Simulation summary

When the recoil ejection of SiH3 from the surface of H/Si(110) at 1 ML on top Si sites, with an excess of 6.4 H per nm² (SiH3 group with 1 Si–Si back-bond and its Si at 1.36 Å below the outermost atom, launched as a whole with 5.11 eV along the outward normal, 1.25 nm² surface cell, T = 0 K, single trajectory) is calculated with r2SCAN molecular dynamics, the restoring force on the SiH3 group at t = 9.19 fs is 1.71 eV/Å, the restoring force on the SiH3 group at t = 19.71 fs is 2.01 eV/Å, the restoring force on the SiH3 group at t = 31.65 fs is 1.84 eV/Å, the restoring force on the SiH3 group at t = 44.49 fs is 1.64 eV/Å, the restoring force on the SiH3 group at t = 62.03 fs is 0.97 eV/Å and the restoring force on the SiH3 group at t = 84.03 fs is 0.55 eV/Å.